## amorphous InGaZnO4, Ga atom (bonded to 5 O; 2.62 Å from the defect) at interstitial H (charge +1; as a hydroxyl; nearest metals Zn at 2.2 Å, In at 2.5 Å, In at 2.6 Å, Ga at 2.6 Å and In at 2.7 Å)
HSE06 on r²SCAN geometries results
remark: such values missed their lab check; a learned potential made the glass
NQCC C_Q for Ga-71: 19.4 MHz